LAK gives oxygen vacancy in a metal-insulator-metal structure with amorphous Al2O3 and Mo(110) electrodes (d = 2.5 Å from the electrode's outermost plane, interface 2, 2 Al + 1 Mo coordination, 8.9×10¹³ cm^-2) (remark: one site in one model; unstable Bader basins) an electron transfer to the electrode from the defect (QTAIM/Bader), number of electrons of 0.35.

DFT-r2SCAN predicts that an O vacancy in a stack of orthorhombic Hf0.5Zr0.5O2 between W(001) electrodes (4.0 Å from the electrode's outer plane at interface 2, in the orthorhombic Hf0.5Zr0.5O2, at a site bonded to 1 Hf + 2 Zr, 7.5×10¹³ per cm²) (remark: one site in one model; unstable Bader basins) has an electron transfer to the electrode from the defect (QTAIM/Bader), number of electrons of 0.00.

DFT-PBEsol predicts that La on Hf's site in a stack of amorphous HfO2 between TiN(001) electrodes with 5.2 more O per nm² (2.9 Å from the electrode's outer plane at interface 1, at a site bonded to 1 N + 7 O, 8.6×10¹³ per cm²) (remark: one site in one model) has an electron transfer to the electrode from the defect (QTAIM/Bader), number of electrons of -0.37 and a charge state of the La atom by Bader charge partitioning of 2.10 e.

DFT-HSE06 predicts that an O vacancy in a TaN(001)/monoclinic HfO2(001)/TaN(001) stack (monoclinic HfO2 region, 6.2 Å away from the last atomic plane of the electrode at interface 2, bonded to 3×Hf, 7.5×10¹³ cm⁻²) (remark: one site in one model; unstable Bader basins) has an electron transfer to the electrode from the defect (QTAIM/Bader), number of electrons of -0.01.